Computed values

Within HSE06 on r2SCAN geometries, an O atom (bonded to 1 In, 1 Ga and 1 Zn at 1.89 to 2.10 Å) in reduced-density amorphous InGaZnO₄ (ρ = 5.53 g cm⁻³) (quenched sample no. 2, free of defects) (remark: such values missed their lab check; a learned potential made the glass; the sign means little, as η is near 1) is found to have a ¹⁷O QCC (C_Q) of 3.93 MHz.
Mo_Al in alpha-AlF₃ was studied in DFT-HSE06, where its photoluminescence linewidth at 300 K for recombination of a conduction-band electron with the defect in charge state +1 equals 0.89 eV.
C₂H₂* → CHC* + H* on Mo(110) was studied in rev-vdW-DF2 (remark: not checked against measurements), where its reaction energy for separately adsorbed reactants and products equals -0.03 eV.
Within B2GP-PLYP-D3(BJ)//ωB97X-D3(BJ), the gas-phase DI channel e⁻ + PHF → 2e⁻ + PH⁺ + F (remark: not checked against measurements) is found to have a 0 K thermochemical limit for the reaction of 14.70 eV.
InGaZnO4 (R3m) with W on 25% of the Zn sites (3.1×10²¹ cm⁻³) (crystal with Ga and Zn in separate layers, periodic array of neutral dopants, at the undoped r2SCAN lattice, site symmetry m, no spin-orbit coupling) was studied in TASK on r2SCAN geometries (remark: not checked against measurements; another form is close in energy, and other methods may prefer it; its carriers are neither clearly free nor bound; the valence band edge is ill-defined), where its mean energy of the third-lowest majority-spin W d level in the conduction band (above the valence band edge) equals 4.53 eV, its bottom of the third-lowest majority-spin W d level in the conduction band (above the valence band edge) equals 4.41 eV, its top of the third-lowest majority-spin W d level in the conduction band (above the valence band edge) equals 4.71 eV, its filling of the third-lowest majority-spin W d level in the conduction band equals 0.0 % and its share on W of the third-lowest majority-spin W d level in the conduction band equals 58 %.
The reaction N-H* + SiCl4 → N-SiCl3* + HCl on amorphous Si₃N₄ film surface with NH₂ and NH site densities of 4.3 and 4.3 nm⁻², respectively (10 Pa gas pressure, 1.16 nm² cell) was studied in transition-state theory on HSE06-D3(BJ)//r2SCAN+rVV10 (remark: r2SCAN+rVV10 missed its lab check on sticking probabilities; includes a surface proton's move; its edge-sharing tetrahedra may be unusually reactive; one patch of a glass that a learned potential made; the slab has a lower form), where its kB T² d ln k/dT for the reaction from the adsorbed state at 250 °C equals 0.72 eV and its lg(k/s⁻¹) for the reaction starting from the adsorbed state, 250 °C equals 6.1.
Within DFT-r2SCAN, Co interstitial at the interstitial-type Frank partial dislocation in cubic Si [Fd3̄m] (Burgers vector 1/3⟨111⟩, line along ⟨110⟩, fault plane (111), core structure: 5/7 ring, with every atom fourfold, one defect per 15.4 Å of line) is found to have a shortest interatomic distance from Co in the bulk crystal (charge state +1) of 2.41 angstrom, a Löwdin charge of Co in the bulk, charge state +1 of 0.77 e and a Hirshfeld magnetic moment of Co in the bulk in charge state +1 of 1.61 μ_B.
NBN adsorbed on Ru(0001) was studied in rev-vdW-DF2 (remark: this method missed its lab check), where its E_form (ref. NH₃(g), BH₃(g), H₂(g)) equals -1.18 eV.
a pair of neutral Y and Tl atoms in vacuum (unrestricted formalism, lowest electronic state obtained) was studied in scalar-relativistic r2SCAN (remark: spin-contaminated, so the true ground state's may differ), where its number of unpaired electrons (nα − nβ) at r = 2.2 Å equals 2, its number of unpaired electrons (nα − nβ) at r = 2.4 Å equals 2 and its number of unpaired electrons (nα − nβ) at r = 2.6 Å equals 2.
amorphous indium zinc oxide (In:Zn = 5:1 in atomic ratio) with interstitial oxygen (Fermi level at the CBM, chemical potential set by ½O₂, site forming a peroxide-type O–O dimer in the 0 charge state, with In neighbors at 2.11 and 2.17 Å from one atom and 2.12 and 2.16 Å from the other) was studied in HSE06 (relaxed in HSE06) (remark: a learned potential made the glass; not checked against measurements, and a related check on crystals missed; one site in one model; includes a lasting rearrangement of the glass; a lower form of another sort isn't counted), where its formation energy in charge state -1 equals 1.14 eV.
Within r2SCAN ΔSCF on r2SCAN+rVV10 geometries, an N atom (bonded to 2 C and Zr; one of 3 alike) of intact adsorbed Zr(NMe2)4 on amorphous SiO₂ surface at a coverage of 4.1 OH per nm² (surface coverage 0.69 nm⁻²) (remark: not checked against measurements; one small patch, and a learned potential made the glass; the surface is metastable, as it has a lower form; at best metastable, as a reacted form is lower) is found to have a core-level shift (CLS) of N 1s relative to N with 2 C and one Zr as bonded neighbours in the isolated Zr(NMe2)4 molecule of -0.05 eV, an initial-state effect on the N 1s XPS shift from N bound to 2 C and Zr in the free Zr(NMe2)4 molecule of 0.57 eV and a final-state (screening) part of the N 1s shift (relative to N bonded to 2 C and Zr in gaseous Zr(NMe2)4) of -0.62 eV.
the product complex of the gas-phase ligand exchange Rh(acac)(cod) + AlH3 → RhH(cod) + AlH2(acac) (singlet; acac: acetylacetonate, cod: 1,5-cyclooctadiene) was studied in ωB97X-D3(BJ), where its r_Al–O (bond formed during the reaction) equals 1.87 angstrom and its MBO(Al–O) for the bond formed during the reaction equals 1.35.
a free-standing (001) film of 6 cation layers cut from polar orthorhombic (Pca21) Hf0.5Zr0.5O2 (polar axis c, Hf and Zr in alternate planes, with 2 × (O added as a peroxide) on each face per 26 Å² cell, faces named by its polarization as cut) was studied in r2SCAN+rVV10 (remark: not checked against measurements; the film left that phase as it relaxed, and what it became depends on the search), where its half the slab's total excess 2D stress along the 5.04 Å lattice vector (tensile positive) equals -1.57 N/m, its half the slab's total excess 2D stress perpendicular to the 5.04 Å lattice vector (tensile positive) equals 4.06 N/m and its absolute in-plane excess shear stress per surface parallel to the 5.04 Å cell edge equals 4.55 N/m.
TaNCl3 adsorbed on N-terminated ε-TaN(10-11) was studied in rev-vdW-DF2, where its q_ads (Bader) equals -1.00 e, its adsorption-induced work function shift Δφ for a surface area of 1.12 nm² per adsorbate equals 0.55 eV and its highest harmonic vibrational frequency of the adsorbate equals 828 cm-1.
Within CCSD(T)//ωB97X-D3(BJ), dissociative electron capture by SiCl(NH₂)₃ in the gas phase giving SiCl(NH₂)₂ + NH₂⁻ (remark: not checked against measurements) is found to have a 0 K thermochemical limit for the reaction of 4.07 eV.
An ordered monolayer of the sulfonic acid C10H5F17O3S (R-SO3H → RSO3* + H*, R = 1H,1H,2H,2H-perfluorodecyl, H* on a surface anion) on clean monoclinic HfO₂(1̄11) was studied in optB88-vdW on rev-vdW-DF2 geometries (remark: not checked against measurements; a small difference, which magnifies errors), where its differential reaction energy per molecule from 2.29 to 3.44 molecules/nm² (negative = favorable) equals -3.7 eV.
TS1 for Al–Sb cleavage by HCl in the AlSb cluster model Al(OH)₂(H₂O)-SbH₂ in aqueous solution (3 further explicit waters, etchant at 1 mol/L, its parts already together, a path on which the metal first binds the new group; at this point: Al-Cl forms) was studied in ωB97M-V/SMD//B3LYP-D4, where its Al-Sb Wiberg bond order (bond to the leaving group) equals 0.93, its partial charge on the central Al from IAO population analysis equals 1.17 e, its net atomic charge of the leaving Sb from IAO population analysis equals -0.01 e and its Wiberg bond index (WBI) for the incipient Al–Cl bond equals 0.23.
Within r2SCAN+rVV10 on rescaled rev-vdW-DF2 geometries, substitutional Ir on one Si site 4.4 Å below the Si-terminated C54-TiSi₂(111) surface (lattice constants ordered a < b < c) (remark: the same calculation in rev-vdW-DF2 missed its lab check on pure metals; the clean surface is partly reconstructed) is found to have a substitution energy E_sub (Ir on the Si site, elemental solid reference states) of 0.50 eV.
Within r2SCAN+rVV10//rev-vdW-DF2, the reaction NiCp2* + H* → Ni(Cp)* + CpH* on Si-terminated NiSi2(111) (remark: the same calculation in rev-vdW-DF2 missed its lab check; the path may rise further; only an estimate, as no saddle converged) is found to have an activation barrier with respect to the separately adsorbed reactants of 0.55 eV.
AlClI₃* dissociation to AlClI₂* + I* on the Al₃Sc(111) surface exposing both Al and Sc was studied in r2SCAN+rVV10//rev-vdW-DF2 (remark: this method puts whole depositions too far uphill), where its reaction energy for separately adsorbed reactants and products equals -0.85 eV.
Within r2SCAN+rVV10, m-ZrO₂(1̄11) with 4.5 bridging OH nm⁻², after Br substitution of 1.5 OH nm⁻² (1.33 nm² surface cell) is found to have an initial-state mean Bader charge of the surface zirconium atoms that go on to bond 1 added Br of 2.67 e, a post-modification mean Bader charge of surface Zr bound to 1 added Br of 2.63 e, an average initial length of the Zr–O back bonds left unbroken by the modification, for surface Zr atoms that bond to 1 added Br of 2.177 angstrom and a mean Zr–O back-bond length after modification, intact back bonds of surface Zr bonded to 1 added Br of 2.161 angstrom.
F_N in cubic BN (1E20 defects/cc, defect charge +2, free-carrier scattering off) was studied in r2SCAN + T-matrix and Boltzmann transport (remark: this method missed its lab check on dopants that give free carriers), where its phonon thermal conductivity at 300 K with the defect's mass mismatch but unchanged force constants equals 764 W m⁻¹ K⁻¹.
perovskite SrTiO₃ with 4 Sr replaced by Ca in a supercell of 8 formula units (single SQS, (001) film under -1% biaxial strain, space group Pm, pseudocubic axes a ≤ b) was studied in DFT-PBEsol (remark: not checked against measurements; for one orientation of the dopants), where its length of lattice vector a equals 3.824 angstrom, its b equals 3.824 angstrom, its unit-cell edge length c equals 3.890 angstrom and its formula-unit volume equals 56.90 Å3.
the dissociative attachment process e + GeFCl₂ → F⁻ + GeCl₂ in the gas phase was studied in CCSD(T)//ωB97X-D3(BJ) (remark: not checked against measurements), where its 0 K thermochemical limit for the reaction equals -0.17 eV.